compound  system  functional  remark  E_B(Si 2p3/2) (adsorbate-free surface E_vac = 0, calibrated to one experimental line) [eV]  Si 2p3/2 core-level shift with respect to the substrate line [eV]
Si(100)-(2×1) with two Cl atoms per dimer, one at each end  Si atom (in Cl2Si; bonded to 2 Cl, and to Cl and Si of the surface) of reacted SiCl2 (turned into Cl3Si (with Cl from the slab, on Si)), surface coverage 0.85 nm⁻²  PBEsol ΔSCF on r2SCAN+rVV10 geometries  its lab check passed, but had no case like this; other products may be lower  107.51  2.50